r²SCAN gives Ta substituting for W (site 2 of 3) in W3MoCrN5 [P3m1] (1 in 12) a ΔE_sub of -2.40 eV.
SevenNet-0 (machine-learned potential) gives a manganese atom occupying a ruthenium lattice site in Sn4ZnRu [I4/mcm] (site fraction 1/4) a ΔE_sub of 0.82 eV.
HSE predicts that an aluminum atom occupying a magnesium lattice site in Mg2BaSi2 [I4/mmm] (site fraction 1/10) has a ΔE_sub of 0.29 eV.
MS-PBEl gives a tellurium atom occupying a phosphorus lattice site in rock-salt YP (site fraction 1/16) a ΔE_sub of 0.29 eV.
r²SCAN gives a silicon atom occupying an arsenic lattice site (site 3 of 3) in Al7P2As5 [Imm2] (site fraction 1/10) a ΔE_sub of 2.58 eV.
BEEF-vdW gives Cs substituting for Ba (12-fold site) in Ba2SrIn [P4mm] (1 in 16) (remark: doubtful: it includes the strain energy of another functional's geometry) a ΔE_sub of 0.51 eV.
HSE predicts that a magnesium atom occupying a lead lattice site in β-PbO2 [P42/mnm] (site fraction 1/8) (remark: doubtful: it includes the strain energy of another functional's geometry) has a ΔE_sub of 0.63 eV.
r²SCAN gives a chlorine atom occupying a phosphorus lattice site in Cu2CaP2 [I4/mmm] (site fraction 1/18) a ΔE_sub of -0.18 eV.
r2SCAN+SOC predicts that Te substituting for S in AgHgSBr [Pmma] (1 in 8) (remark: doubtful: it includes the strain energy of another functional's geometry) has a ΔE_sub of 0.26 eV.
GGA-PBEsol gives In substituting for Ge in Sc2GeSe4 [I41/amd] (1 in 4) a ΔE_sub of -0.54 eV.
r2SCAN+rVV10 predicts that a mercury atom occupying an indium lattice site (12-fold site) in In5FeLa [P4/mmm] (site fraction 1/20) (remark: not the ground state) has a ΔE_sub of 0.13 eV.
r2SCAN+D3(BJ)-ATM gives a zirconium atom occupying a strontium lattice site (site 1 of 2) in GaCuSr2 [R3m] (site fraction 1/14) (remark: doubtful: it includes the strain energy of another functional's geometry) a ΔE_sub of 1.09 eV.
GGA-PBEsol predicts that P substituting for Se in Cd8SeTe7 [P3m1] (1 in 4) has a ΔE_sub of 1.87 eV.
MS-B86bl predicts that an iridium atom occupying a platinum lattice site in PtRhSi [F-43m] (site fraction 1/8) (remark: doubtful: it includes the strain energy of another functional's geometry) has a ΔE_sub of 0.73 eV.
SCAN+rVV10 gives a germanium atom occupying an indium lattice site in BiIn [P-6m2] (site fraction 1/18) (remark: doubtful: it includes the strain energy of another functional's geometry) a ΔE_sub of 0.23 eV.
GGA-PBEsol gives a gold atom occupying a palladium lattice site in PdYGe2 [C2/m] (site fraction 1/8) a ΔE_sub of 0.90 eV.
MS0 predicts that a gallium atom occupying a magnesium lattice site in ordered Mg0.5Zn0.5SnAs2 [I-4] (site fraction 1/5) (remark: doubtful: it includes the strain energy of another functional's geometry) has a ΔE_sub of 1.20 eV.
HSE gives a chlorine atom occupying a fluorine lattice site in MnTl2MgF6 [Fm-3m] (site fraction 1/18) a ΔE_sub of 2.56 eV.
GGA-PBEsol gives an antimony atom occupying an arsenic lattice site (9-fold site) in Rh6SrAs4 [P-6m2] (site fraction 1/12) a ΔE_sub of 0.48 eV.
r2SCAN+D3(BJ)-ATM predicts that a bismuth atom occupying a selenium lattice site in a sheet of ZrSeTe (site fraction 1/12) (remark: doubtful) has a ΔE_sub of 2.57 eV.
PET-OMat-S (machine-learned potential) predicts that a sodium atom occupying a potassium lattice site in ScK2CsP2O8 [P-3m1] (site fraction 1/4) has a ΔE_sub of 0.42 eV.
r²SCAN predicts that a hafnium atom occupying a titanium lattice site in Ta2TiSb [P42/mmc] (site fraction 1/8) has a ΔE_sub of 0.19 eV.
r2SCAN+rVV10 predicts that Zn substituting for Al (site 2 of 3) in ScGa3Al3N7 [Cm] (1 in 9) has a ΔE_sub of 4.61 eV.
GGA-PBEsol predicts that a platinum atom occupying a nickel lattice site in NiZrB4 [Cmmm] (site fraction 1/4) has a ΔE_sub of 1.05 eV.
r2SCAN+SOC gives C substituting for Ge (next to 2 Ge and 2 Si) in Sn3Ge4Si5 [Pm] (1 in 8) (remark: doubtful: it includes the strain energy of another functional's geometry) a ΔE_sub of 2.94 eV.
MACE-MPA-0 (machine-learned potential) gives Ir substituting for Pt in Ru2PtGa4 [I4/mmm] (1 in 4) a ΔE_sub of 0.19 eV.
PET-OMat-S (machine-learned potential) gives an aluminum atom occupying a silicon lattice site in SiSTe [P-1] (site fraction 1/12) (remark: doubtful: it includes the strain energy of another functional's geometry) a ΔE_sub of -0.35 eV.
MACE-MPA-0 (machine-learned potential) gives W substituting for Mo (next to 2 N) in Ta3Mo3CN3 [P4mm] (1 in 12) a ΔE_sub of 0.22 eV.
HSE predicts that an iron atom occupying a silicon lattice site (site 1 of 3) in orthorhombic BaSi2 (site fraction 1/32) has a ΔE_sub of 2.27 eV.
DFT-LDA gives an arsenic atom occupying a selenium lattice site (site 4 of 4) in Pb4Mg3S3Se4 [Cm] (site fraction 1/12) (remark: doubtful: it includes the strain energy of another functional's geometry) a ΔE_sub of 1.58 eV.
GGA-PBEsol gives Se substituting for Sn in Cu2ZnSnS4 [I-42m] (1 in 4) a ΔE_sub of 2.44 eV.
GGA-PBEsol predicts that Cr substituting for Co in Cu2CoSiO5 [C2/m] (1 in 4) has a ΔE_sub of -2.22 eV.